We ran r2SCAN+rVV10 on (cyclopentadienyl)tris(dimethylamido)hafnium adsorbed on hydroxylated monoclinic HfO2(-111), with 2.3 terminal OH and 2.3 bridging OH per nm² (1.31 nm² cell) (remark: not checked against measurements) and found that its molecular adsorption energy, E(surface + molecule) − E(surface) − E(molecule) is -1.50 eV.
When HfCl4 adsorbed on a full inhibitor layer of benzoic acid (bound by PhCOOH → C7H5O2* + ½ H2; 5.4 per nm²) on bare Cu(111) (1.48 nm² cell) is calculated with r2SCAN+rVV10 (remark: not checked against measurements), the molecular adsorption energy, E(surface + molecule) − E(surface) − E(molecule) is -0.39 eV.